Calculations on the gas-phase dissociative ionization e⁻ + AlMe(acac) → AlMe + acac⁺ (rearranged) + 2 e⁻ (acac: acetylacetonato) with r²SCAN-D4//ωB97X-D3(BJ) (remark: not checked against measurements) yield a thermochemical threshold E_th(0 K) of 12.73 eV.
Calculations on the reaction O-H* + Ru(tmm)(CO)3 → O-Ru(CO)3(tmm·H)* (Ru(tmm)(CO)3 = tricarbonyl(trimethylenemethane)ruthenium) at a full inhibitor layer of acetylacetone (enol) (bound by Hacac + OH* → C5H7O2* + H2O; 3.3 per nm²) on amorphous HfO2 with 6.7 OH per nm² (1.19 nm² cell, gas at 10 Pa) with transition-state theory on r²SCAN+rVV10 (remark: not checked against measurements; a higher saddle may lie on the way; a surface atom is drawn up, over an unknown barrier; an unconfirmed saddle; one patch of a glass that a learned potential made; with estimated vibrations) yield a log10 of the forward prefactor in s⁻¹ at 250 °C, with the adsorbed state as the initial state of 11.9 and a log10 k_fwd (k_fwd in s⁻¹, adsorbed reactant) at 250 °C of -17.0.